{"compound": "gaseous Ag(PH3)", "system": "name: (phosphine)silver", "method": "ωB97M-V//ωB97X-D3(BJ)", "silver 5s content of the orbital containing the added electron in the fragmented negative ion [%]": 98, "√⟨r²⟩ for the orbital holding the added electron in the fragmented anion [Å]": 2.4}